When silicon incorporated on the gallium sublattice in GaAs (in its lowest form at each charge) is calculated with DFT-HSE06, the relaxation volume of the defect with charge +1, electron chemical potential at the VBM is -2.5 Å^3, the relaxation volume at charge +1, Fermi level at the bottom of the conduction band is 16.2 Å^3, the ∂E^f/∂ε_biax, (001) plane, tensile ε > 0, q = +1, E_F = VBM is 13 meV/% and the ∂E_form/∂ε for [110] uniaxial loading with free lateral relaxation, tensile strain positive, charge +1, Fermi energy at the VBM is 6 meV/%. When the reaction O-H* + Ta(NMe2)5 → O-Ta(NMe2)4* + HNMe2 (Ta(NMe2)5 = pentakis(dimethylamido)tantalum) on Cu2O(100) with a bridging OH density of 5.6 nm⁻², as a model of the native oxide on Cu (1.43 nm² cell) is calculated with r2SCAN+rVV10 (remark: this method missed its lab check on barriers), the barrier height measured from the adsorbed state is 0.26 eV and the ΔE_TS (vs. separated reactants) is -0.97 eV.